Computed values

Formula & Space group & System & expt. & Method & Remark & Defect formation energy [eV] \\
\hline
tetragonal rutile tin dioxide & - & neutral oxygen self-interstitial, tin-rich, 24 atoms/cell & - & PBEsol+D3(BJ) & doubtful: it includes the strain energy of another functional's geometry & 4.58 \\
cubic niobium & Im$\bar{3}$m, No. 229 & neutral lattice vacancy, 32-atom host supercell, chemical potentials taken from the elemental phases & Nb (Im-3m): vacancy formation energy 2.6 eV (monovacancy formation enthalpy, positron annihilation) & GFN1-xTB (tight binding) & - & 0.58 \\
monoclinic Ga$_2$AlPAs$_2$ & Pm, No. 6 & neutral arsenic-on-gallium antisite defect (site 3 of 4), 24-atom host supercell, chemical potentials taken from the elemental phases & - & SevenNet-l3i5 (machine-learned potential) & - & 1.30 \\
rhombohedral Ru$_4$Ge$_3$C & R3, No. 146 & neutral missing ruthenium atom (site 1 of 2), 32-atom host supercell, chemical potentials taken from the elemental phases & - & DFT-LDA & doubtful: it includes the strain energy of another functional's geometry & 1.34 \\
trigonal ordered Ga$_{0.5}$Al$_{0.5}$Sb & P3m1, No. 156 & neutral missing antimony atom (site 1 of 6), 36-atom host supercell, chemical potentials taken from the elemental phases & - & GGA-PBE & doubtful: it includes the strain energy of another functional's geometry & 1.80 \\
rhombohedral MgZnSn$_2$O$_6$ & R3, No. 146 & neutral zinc-on-tin antisite defect (site 2 of 2), 40-atom host supercell, chemical potentials taken from the elemental phases & - & PBE+D3(BJ) & doubtful: it includes the strain energy of another functional's geometry & 3.49 \\
Li2GeTeO6 & R3 & neutral Te-on-Li antisite (3-fold site), 40-atom cell, from the pure elements & - & r²SCAN & doubtful: it includes the strain energy of another functional's geometry & 6.41 \\
monoclinic GaVTe$_4$ & P2/m, No. 10 & neutral missing gallium atom, 24-atom host supercell, chemical potentials taken from the elemental phases & - & MACE-MPA-0 (machine-learned potential) & doubtful: it includes the strain energy of another functional's geometry & 0.48 \\
orthorhombic ZrTiN & Pmn2$_1$, No. 31 & neutral titanium-on-zirconium antisite defect, 24-atom host supercell, chemical potentials taken from the elemental phases & - & DFT-LDA & doubtful: it includes the strain energy of another functional's geometry & 0.20 \\
trigonal NbMoN$_2$ & P3m1, No. 156 & neutral missing molybdenum atom (site 2 of 2), 32-atom host supercell, chemical potentials taken from the elemental phases & - & GGA-PBE & - & 0.76 \\
2H-molybdenum diselenide & - & neutral missing molybdenum atom, molybdenum-rich, 24 atoms/cell & - & MACE-MPA-0 (machine-learned potential) & doubtful: it includes the strain energy of another functional's geometry & 3.90 \\
orthorhombic ordered Mg$_{0.5}$Zn$_{0.5}$O & Cmmm, No. 65 & neutral missing oxygen atom (site 1 of 2), 32-atom host supercell, chemical potentials taken from the elemental phases & - & r²SCAN & - & 5.23 \\
BaTiS3 & Pm & neutral S vacancy (5-fold site), 30-atom cell, from the pure elements & - & SevenNet-l3i5+D3(BJ) (machine-learned potential) & doubtful & 0.80 \\
monoclinic NbSeTe & Cm, No. 8 & neutral selenium-on-tellurium antisite defect (site 1 of 3), 27-atom host supercell, chemical potentials taken from the elemental phases & - & GGA-PBEsol & doubtful: it includes the strain energy of another functional's geometry & -0.67 \\
SnGe3S4 & Pm & neutral S vacancy (site 2 of 4), 32-atom cell, from the pure elements & - & rev-vdW-DF2 & - & 2.49 \\
Y2ScAlO6 & R3 & neutral Sc-on-Y antisite (site 2 of 2), 40-atom cell, from the pure elements & - & GGA-PBE & doubtful: it includes the strain energy of another functional's geometry & 0.40 \\
cubic NaSi$_2$ & P4$_1$32, No. 213 & neutral missing sodium atom, sodium-rich, 24 atoms/cell & - & GGA-PBEsol & - & 1.85 \\
triclinic Sb$_2$STe$_2$ & P1, No. 1 & neutral tellurium-on-antimony antisite defect (site 3 of 6), 30-atom host supercell, chemical potentials taken from the elemental phases & - & PBE+D3 & doubtful: it includes the strain energy of another functional's geometry & 0.93 \\
Ga4Te3Se & P3m1 & neutral Ga-on-Te antisite (site 1 of 3), under +2.25% of biaxial strain in the (0001) plane, 32-atom cell, from the pure elements & - & PBE+D4 & doubtful: it includes the strain energy of another functional's geometry & 2.04 \\
TaS2 & - & neutral Ta vacancy in a sheet, 36-atom cell, S-rich & - & optB88-vdW & doubtful: it includes the strain energy of another functional's geometry & -0.50 \\
Ge3C & R3m & neutral C-on-Ge antisite (next to 3 C), 28-atom cell, Ge-rich & - & GGA-PBEsol & - & 2.06 \\
orthorhombic ZrTa$_3$Si$_2$ & Pmc2$_1$, No. 26 & neutral missing tantalum atom (next to 4 Si, 7 Ta and 4 Zr), 24-atom host supercell, chemical potentials taken from the elemental phases & - & PET-MAD-S 1.6 (machine-learned potential) & - & 3.14 \\
orthorhombic Ga$_4$Al$_2$P$_5$As & Pmm2, No. 25 & neutral gallium-on-phosphorus antisite defect (site 5 of 5), 48-atom host supercell, chemical potentials taken from the elemental phases & - & GGA-PBEsol & doubtful & 3.02 \\
WMoS4 & Pm & neutral S vacancy (site 2 of 4), 36-atom cell, from the pure elements & - & MACE-MPA-0+D3(BJ) (machine-learned potential) & - & 3.29 \\
GeSb2Se4 & - & neutral Se vacancy (site 4 of 4) in a sheet, 28-atom cell, from the pure elements & - & PET-OMat-S (machine-learned potential) & doubtful: it includes the strain energy of another functional's geometry & 1.34 \\
rhombohedral TiHfCN & R3m, No. 160 & neutral missing titanium atom, 28-atom host supercell, chemical potentials taken from the elemental phases & - & LAK & doubtful: it includes the strain energy of another functional's geometry & 4.85 \\
monoclinic LiAsSe$_2$ & C2/m, No. 12 & neutral missing selenium atom (6-fold site), 32-atom host supercell, chemical potentials taken from the elemental phases & - & r²SCAN & - & 0.89 \\
trigonal MoSiC$_2$ & P3m1, No. 156 & neutral missing silicon atom (site 1 of 2), 32-atom host supercell, chemical potentials taken from the elemental phases & - & r²SCAN & - & 6.01 \\
CoNi2Si6 & Immm & neutral Si-on-Ni antisite, 36-atom cell, from the pure elements & - & PET-OMat-S (machine-learned potential) & - & 3.39 \\
dolomite-type BaB$_2$TiO$_6$ & R$\bar{3}$, No. 148 & neutral missing oxygen atom, 30-atom host supercell, chemical potentials taken from the elemental phases & - & r²SCAN & - & 6.20 \\
Li4AgCuBi2 & R3m & neutral Ag-on-Cu antisite, 32-atom cell, from the pure elements & - & MACE-MPA-0 (machine-learned potential) & - & -0.29 \\
HfZr7N8 & C2/m & neutral Zr vacancy (site 1 of 4), 32-atom cell, from the pure elements & - & r²SCAN & doubtful & 2.18 \\